Calculated properties

D022 VNi3 by r²SCAN with the coupling to phonons -> r2SCAN Sommerfeld coefficient 6.07 mJ/(mol K²)
fcc NbH2 by r²SCAN with the coupling to phonons -> r2SCAN Sommerfeld coefficient 3.12 mJ/(mol K²)